Simulation summary

With GFN1-xTB (tight binding), we obtain for In4PAs3 (space group Pmm2) an atomic volume of 28 A^3/atom.
With PET-OMAD-S (machine-learned potential), we obtain for HfTa2Nb2C5 (space group Imm2) (remark: without LO-TO splitting) a maximum zone-center phonon frequency (no LO-TO splitting) of 653 cm^-1.
With DFT-LDA, we obtain for a two-dimensional structure of MoSeTe (space group R3m) (4 layers) an energy of cleavage of 0.3 J/m².
Calculations on Fe2P (space group P-62m) with DFT (PBE) yield a lattice parameter a of 5.804 Å, a unit-cell edge length c of 3.428 Å, a density of 7.107 g/cm^3, an average nearest-neighbor distance of 2.261 Å and a mean P–neighbor distance (9 nearest neighbors) of 2.346 Å. As measured, Fe2P (P-62m) has a = 5.865, c = 3.456 Å (Fe2P type) and a density of 6.77 g/cm³ (Fe2P type).
Calculations on a (010)-oriented TaW surface (space group Cmmm) (9.2 Å film) with DFT-LDA (remark: doubtful: it includes the strain energy of another functional's geometry) yield a surface formation energy of 3.1 J/m².
With r2SCAN meta-GGA, we obtain for a sheet of Nb2O5 an electron affinity of 6.3 eV.
With DFT (PBE), we obtain for Hf substituting for Au in Au (space group Im-3m) (1 in 32) a near-Fermi-level density of states (DOS, window half-width ≈ 0.4 eV) of 0.250 states/eV per atom.
With rev-vdW-DF2, we obtain for a (001)-oriented IrGe surface (space group Pnma) (12.5 Å film) a WF of 4.8 eV.
With PET-OMAD-S (machine-learned potential), we obtain for a (101)-oriented ThCr2Si2-type BaZn₂As₂ surface (7.8 Å film) a surface formation energy of 0.6 J/m².
Calculations on TiCrN₂ (space group P4/mmm) with DFT (PBEsol) yield a magnetic moment of 0.6 μB/atom.
Calculations on Bᵢ× in FeSi-type CoSi (32-atom cell) with DFT (PBE) yield a max. displacement of host atoms of 0.301 Å.
Calculations on a two-dimensional structure of HfSSe (space group P3m1) (1 layer) with DFT (PBEsol) (remark: doubtful: it includes the strain energy of another functional's geometry) yield an enthalpy of formation of -1.5 eV atom⁻¹.
With r²SCAN+D3(BJ), we obtain for Ti2Te2P (space group R-3m) an atomic volume of 22 A^3/atom.
Calculations on TiMoAl6 (space group C2/m) with DFT-LDA yield a near-Fermi-level density of states (DOS, window half-width ≈ 0.2 eV) of 0.265 states/eV per atom.
Calculations on the (001) surface of Ti2GeSi3 (space group P2/c) (6.4 Å film) with DFT (PBEsol) yield a WF of 3.9 eV.
Calculations on a (10-10)-oriented 2H-SiC surface (5.4 Å film, hydrogen-capped) with DFT-LDA yield an E_surf with the bulk solid and H₂ molecules as reference states of -0.275 J/m².
With DFT (PBEsol), we obtain for CaF2-type NiSi₂ an enthalpy of formation of -0.5 eV atom⁻¹. As measured, NiSi2 (Fm-3m) has a formation enthalpy of -87 kJ/mol, or -0.3 eV/atom.
Calculations on LuCoMnSi₂ (space group I-4m2) with DFT (PBE) yield an enthalpy of formation of -0.7 eV atom⁻¹.
With PET-OMAD-S (machine-learned potential), we obtain for ZrTiN (space group Cmmm) an enthalpy of formation of -1.4 eV atom⁻¹.
Calculations on a (11-20)-oriented CaCd₂As₂ surface (space group P-3m1) (4.5 Å film) with PBE+D3 yield an ionisation energy of 4.7 eV.
With SevenNet-0 (machine-learned potential), we obtain for In₅Ga₂Sb₇ (space group R3m) a Voigt–Reuss–Hill shear modulus of 12.70 GPa, an E_Hill of 34.18 GPa, a single-crystal elastic constant C11 of 54.10 GPa, a single-crystal elastic constant C12 of 28.45 GPa, a single-crystal elastic constant C13 of 27.06 GPa and a single-crystal elastic constant C33 of 58.49 GPa.
With DFT-LDA, we obtain for a (010)-oriented NaCdSb surface (space group Pnma) (4.7 Å film) (remark: doubtful: it includes the strain energy of another functional's geometry) a surface formation energy of 0.5 J/m².
Calculations on a (11-20)-oriented GeSi₃C₃Sn surface (space group P3m1) (6.7 Å film) with revPBE yield a calculated minimum direct energy gap of 0.614 eV.
With DFT (PBEsol), we obtain for a (100)-oriented Ni₂TlS₂ surface (space group I4/mmm) (7.4 Å film) an average nearest-neighbor distance of 2.359 Å, a slab thickness between the outermost nuclei of 5.982 Å and a closest atom–atom distance of 2.084 Å.